First-principles data

formula  case  functional  remark  thermodynamic charge transition level ε(+1/-1) relative to the valence band maximum of monolayer WSe2 [eV]
interstitial H near the interface of amorphous Al2O3 on monolayer WSe2  3.3 Å into the amorphous Al2O3 from interface 2, bonded to 1 O at charge +1, bonded to 2 Al at charge -1  HISS  one site in one model; includes a wider rearrangement of the stack; the same calculation in HSE06 missed its lab check  1.45